First-principles data

Task: estimate the r²SCAN+D3(BJ) result for the neutral zirconium vacancy (VZr) (site 1 of 4) in trigonal Zr₈Ga₄CN₃ (#164) (48-atom simulation cell).
Answer: electronic density of states near the Fermi level (within about 0.4 eV) 0.341 states/eV per atom

Q: What does HSE06 hybrid DFT give for a rhombohedral CoPd(10-11) slab (#166) (9.1 Å slab)?
A: The calculated energy gap is 0.0 eV.
When bulk Pd0.5Co0.5 (alloy) is measured, the band gap is 0 eV (metallic, no gap).